Calculated properties

[r2SCAN] NaCuGa2Se4 (space group I-4, tetragonal): occupied Se 4p band centre relative to the VBM = -2.87 eV
[r2SCAN] CaMgZn2Ga2 (space group P-3m1, trigonal): interband part of Im ε(ω) at a photon energy of 0.5 eV = 51, interband part of Im ε(ω) at a photon energy of 0.75 eV = 29, interband part of Im ε(ω) at a photon energy of 1 eV = 23, interband part of Im ε(ω) at a photon energy of 1.25 eV = 27, interband part of Im ε(ω) at a photon energy of 1.5 eV = 20, interband part of Im ε(ω) at a photon energy of 2 eV = 26
[r2SCAN+rVV10] CsCl-type YSb (space group Pm-3m): reflectance at 450 nm = 43 %, reflectance at 550 nm = 39 %, reflectance at 633 nm = 34 %, reflectance at 650 nm = 32 %
[r2SCAN] Nd2AuP2O (space group C2/m, monoclinic): intraband plasma frequency = 1.13 eV, vF,rms = 3.84 ×10⁵ m/s, bulk resistivity × electron mean free path = 159 ×10⁻¹⁶ Ω m², lowest Drude plasma frequency = 0.69 eV, maximum plasma frequency = 1.34 eV, ρλ along the most favorable axis = 118 ×10⁻¹⁶ Ω m²
[r2SCAN] Ca3Mg2Rh (space group C2/c): electron occupation of the 4d subshell per rhodium atom = 9.0, centre of gravity of the occupied Rh 4d states with respect to the Fermi energy = -1.91 eV
[r2SCAN+rVV10] K3TlCl6 (space group P2_1/c, monoclinic): electron effective mass me* along the b direction = 1.6 mₑ, electron effective mass in a direction tilted 11 degrees from the c axis = 1.9 mₑ, me* (11° from a*) = 2.3 mₑ
[r2SCAN] CsLiSeO3·2H2O (space group Cm): density of states effective mass for electrons = 1.8 mₑ, conduction-band effective DOS at 300 K = 6e+19 per cm³, energy distance from the lowest conduction band to the next = 0.43 eV, effective mass of holes = 5.0 mₑ, density of states effective mass of holes = 8.0 mₑ, hole effective density of states (Nv) at 300 K = 5.7e+20 per cm³
[HSE06] Ba2Pu2O7 (space group Imma, orthorhombic): calculated direct gap Eg^dir = 2.71 eV
[r2SCAN] Sr2InRuO6 (space group C2/m, monoclinic): E_above_hull = 0.0 meV per atom, atomization energy per atom = 5.15 eV per atom, ρ = 6.21 g/cc
[r2SCAN+rVV10] Na3ErCl6 (space group P2_1/c, monoclinic): G = 12.4 GPa, E-modulus = 32.0 GPa, Poisson's ratio σ = 0.29, ρ = 3.11 g/cc, bulk modulus under hydrostatic loading = 25.0 GPa, AU = 0.43
[r2SCAN+rVV10] BaAgSn2Se6 (space group C2/c): density of states at the Fermi level = 0.30 per eV per atom
[r2SCAN] Mn2Si (space group Pnma, orthorhombic): G = 73.8 GPa, E-modulus = 189 GPa, Poisson's ratio σ = 0.28, ρ = 6.17 g/cc, bulk modulus under hydrostatic loading = 140 GPa, AU = 1.3 [experiment: Mn2Si (phase not stated): density 6.2 g/cm³ (288 K)]